OH-terminated monoclinic HfO$_{2}$($\bar{1}$11) (2.3 terminal and 2.3 bridging OH nm⁻²), reaction O-[C3H9Si]* + MoO2Cl2 → O-MoO2Cl* + [C3H9Si]Cl at a full inhibitor layer of (dimethylamino)trimethylsilane (bound by SiMe3(NMe2) + H* → SiC3H9* + C2H7N; 3.1 per nm²), 1.31 nm² periodic slab, gas held at 10 Pa by transition-state theory on optB88-vdW//r2SCAN+rVV10 (remark: not checked against measurements; an unconfirmed saddle; with estimated vibrations) → Arrhenius activation energy of the reaction from the adsorbed state (400 °C) 0.93 eV, log10 of the rate constant of the reaction from the adsorbed state in s⁻¹ (400 °C) 3.8, log10 of the reverse rate constant in s⁻¹ (400 °C) 1.0, log10 of the reaction probability per collision (400 °C) -10.2
pristine (100) surface of TiN, reaction Ru(tmm)(CO)3 → Ru(tmm)(CO)2* + CO* (Ru(tmm)(CO)3 = tricarbonyl(trimethylenemethane)ruthenium) at a full inhibitor layer of CF3C2H4SH (bound by CF3C2H4SH → C3H4SF3* + ½ H2; 5.6 per nm²), less one molecule per cell,, 1.78 nm² periodic slab, gas held at 10 Pa by transition-state theory on rev-vdW-DF2//r2SCAN+rVV10 (remark: not checked against measurements; a structure isn't fully relaxed; from a constrained structure, not a true saddle; its electronic state is in doubt; the final products' energy is unknown; with estimated vibrations) → log10 of the net rate per site in s⁻¹, ignoring competing reactions (150 °C) -36.9, log10 of the net rate per site in s⁻¹, ignoring competing reactions (250 °C) -30.3, log10 of the net rate per site in s⁻¹, ignoring competing reactions (350 °C) -25.8
bare W(110) surface, reaction Mo(NtBu)2(NMe2)2 → Mo(NtBu)2(NMe2)* + NMe2* (Mo(NtBu)2(NMe2)2 = bis(tert-butylimido)bis(dimethylamido)molybdenum) at a full inhibitor layer of butanethiol (bound by BuSH → C4H9S* + ½ H2; 6.1 per nm²), 1.48 nm² periodic slab, gas held at 10 Pa by transition-state theory on r2SCAN+rVV10 (remark: not checked against measurements; a surface atom is drawn up, over an unknown barrier; from a constrained structure, not a true saddle; the final products' energy is unknown; with estimated vibrations) → log10 of the net rate per site in s⁻¹, ignoring competing reactions (150 °C) -107.1, log10 of the net rate per site in s⁻¹, ignoring competing reactions (250 °C) -87.9, log10 of the net rate per site in s⁻¹, ignoring competing reactions (350 °C) -74.9
a-SiO$_{2}$ (4.1 OH/nm²), reaction O-[C3H9Si]* + Ru(EtCp)(dmpd) → O-Ru(EtCp)* + [C3H9Si]dmpd (Ru(EtCp)(dmpd) = (2,4-dimethylpentadienyl)(ethylcyclopentadienyl)ruthenium) at a full inhibitor layer of (dimethylamino)trimethylsilane (bound by SiMe3(NMe2) + H* → SiC3H9* + C2H7N; 2.8 per nm²), less one molecule per cell,, 1.45 nm² periodic slab, gas held at 10 Pa by transition-state theory on rev-vdW-DF2//r2SCAN+rVV10 (remark: not checked against measurements; a higher saddle may lie on the way; from a constrained structure, not a true saddle; one patch of a glass that a learned potential made; the slab has a lower form; with estimated vibrations) → log10 of the rate constant of the reaction from the adsorbed state in s⁻¹ (250 °C) -14.3